First-principles data

C14H24AuKN2O6S2 [P-1] | r²SCAN+rVV10 | hydrostatic pressure coefficient of the energy gap: 23.3 meV/GPa | computed hydrostatic deformation potential of the gap (dE_g/dlnV): -0.28 eV | computed a_V (lowest direct gap): -0.46 eV | incompressibility K: 12.1 GPa
Sr2AgWO6 [C2/m] | DFT-r2SCAN | hydrostatic pressure coefficient of the energy gap: 8.4 meV/GPa | computed hydrostatic deformation potential of the gap (dE_g/dlnV): -0.86 eV | computed a_V (lowest direct gap): -0.26 eV | log-log slope of magnetic moment versus volume: 0.56 | incompressibility K: 102 GPa
Bi2P4O13 [C2/c] | DFT-r2SCAN | hydrostatic pressure coefficient of the energy gap: 58.1 meV/GPa | computed hydrostatic deformation potential of the gap (dE_g/dlnV): -2.88 eV | computed a_V (lowest direct gap): -1.84 eV | incompressibility K: 49.5 GPa
BaSc2O4 [Pnma] | DFT-r2SCAN | hydrostatic pressure coefficient of the energy gap: 1.5 meV/GPa | computed hydrostatic deformation potential of the gap (dE_g/dlnV): -0.21 eV | computed a_V (lowest direct gap): -0.21 eV | incompressibility K: 146 GPa